First-principles data

1. cinnabar mercury telluride (P3_121, no. 152): r²SCAN+rVV10 E_form -0.2 eV atom⁻¹ [expt.: HgTe (F-43m): formation enthalpy -33.9 kJ/mol, or -0.176 eV/atom (298 K)]
2. TiScYO5 (Pbam, no. 55): r2SCAN E_form -3.7 eV atom⁻¹
3. Ca3O2 (Pmmn, no. 59): r2SCAN E_form -2.5 eV atom⁻¹
4. CoFe3La2Ge4 (C222, no. 21): PBEsol E_form -0.5 eV atom⁻¹